Q: What does r2SCAN on HSE06 geometries give for the v_Al–Ge_Al complex in alpha-aluminum(III) oxide (R-3c, no. 167) (0 charge state, S = 1, near-C1 symmetry) (remark: the ground state is unsure)?
A: The net spin magnetization summed over all Al sites is -0.03 electrons, the net spin magnetization summed over all Ge sites is 0.00 electrons and the net spin magnetization summed over all O sites is 2.03 electrons.